Computed values

crystal	system	functional	remark	result
gas-phase reaction Ir(acac)(CO)2 + NH3 → Ir(NH2)(CO)2 + Hacac	acac: acetylacetonato	CCSD(T)//PBE0-D3(BJ)	not checked against measurements	heat of reaction at 298 K (ΔH, negative if exothermic) 139.0 kJ/mol
the gas-phase reaction SiBr4 → SiBr3 + Br	-	RPBE//PBE0-D3(BJ)	-	ΔH_rxn at 298 K 315.7 kJ/mol
gas-phase reaction CH3CHCHN(CH3)CH3 → CH3N(CH3)CHCHCH2 + H	-	r2SCAN-D4//PBE0-D3(BJ)	not checked against measurements	ΔH_rxn at 298 K 328.8 kJ/mol
reaction of IrF6 with HI to form IrF5I and HF in the gas phase	-	ωB97M-V//ωB97X-D3(BJ)	this method missed its lab check on transition metals' reaction enthalpies; strong spin-orbit coupling is left out	heat of reaction ΔH at 298 K -72.1 kJ/mol; reaction Gibbs free energy (T = 100 °C, p = 1 bar) -81.8 kJ/mol; reaction Gibbs free energy (T = 200 °C, p = 1 bar) -84.2 kJ/mol; reaction Gibbs free energy (T = 300 °C, p = 1 bar) -86.7 kJ/mol; reaction Gibbs free energy (T = 400 °C, p = 1 bar) -89.1 kJ/mol
reaction of PtCl2(CO)2 with HCOOH to form Pt(HCOO)Cl(CO)2 and HCl in the gas phase	-	r2SCAN-D4//ωB97X-D3(BJ)	the same calculation in ωB97M-V missed its lab check on transition metals' reaction enthalpies	heat of reaction ΔH at 298 K 19.3 kJ/mol
gas-phase reaction Zn(NEtMe)2 → Zn(NHMe)(NEtMe) + C2H4	-	CCSD(T)//PBE0-D3(BJ)	not checked against measurements	heat of reaction at 298 K (ΔH, negative if exothermic) 83.0 kJ/mol
gas-phase reaction CH3CH(OH)CH2NCH2 → CH3CHOH + CH2NCH2	-	optB88-vdW//PBE0-D3(BJ)	not checked against measurements	ΔH_rxn at 298 K 287.2 kJ/mol
gas-phase reaction Al(nPr)3 → AlH(nPr)2 + propene	-	CCSD(T)//PBE0-D3(BJ)	not checked against measurements	heat of reaction at 298 K (ΔH, negative if exothermic) 108.8 kJ/mol
gas-phase reaction Al(CH3CH(CH2)CH3)2(CH3) → Al(CH3CH(CH2)CH3)(CH3CHCH2)(CH3) + CH3	-	r2SCAN+rVV10//PBE0-D3(BJ)	not checked against measurements	ΔH_rxn at 298 K 280.3 kJ/mol
Ni(CH2CHCH2)2 + AlCl3 → Ni(CH2CHCH2)Cl + Al(CH2CHCH2)Cl2 (gas-phase ligand exchange)	-	CCSD(T)//ωB97X-D3(BJ)	not checked against measurements; a large T1 diagnostic	heat of reaction ΔH at 298 K 118.9 kJ/mol
the gas-phase addition MoO2Cl2 + HCl → MoO(OH)Cl3	-	CCSD(T)//ωB97X-D3(BJ)	not checked against measurements	heat of reaction ΔH at 298 K 25.5 kJ/mol
gas-phase reaction Al(N(CH3)2)I2 → AlHI2 + CH3NCH2	-	optB88-vdW//PBE0-D3(BJ)	not checked against measurements	ΔH_rxn at 298 K 173.2 kJ/mol